Computed values

YAl (Cmcm), random vacancies on the Al sublattice, 12% of Al sites, equivalent to 6.2 per 100 total lattice sites; PBEsol (remark: even the perfect host changes shape in PBEsol, so it may not keep this structure; many defects may have changed form on relaxing; a cell changed shape, which a film might not allow; not fully relaxed); typical distance from Al to the nearest Al 2.62 Å; typical distance from Al to the nearest Y 3.02 Å; typical distance from Y to the nearest Y 3.57 Å
Zr4Al3 (P6/mmm), random vacancies on the Zr sublattice, 11% Zr-site defects, equivalent to 6.2 in every 100 lattice sites, spins initialized ferromagnetically; PBEsol (remark: many defects may have changed form on relaxing; relaxed without spin); typical distance from Al to the nearest Al 2.67 Å; typical distance from Al to the nearest Zr 2.95 Å; typical distance from Zr to the nearest Zr 3.03 Å
Nb3Al (Pm-3n), Nb randomly substituted for Al, 25% of Al sites, equivalent to 6.2 per 100 total lattice sites; PBEsol; typical distance from Al to the nearest Al 4.45 Å; typical distance from Al to the nearest Nb 2.87 Å; typical distance from Nb to the nearest Nb 2.59 Å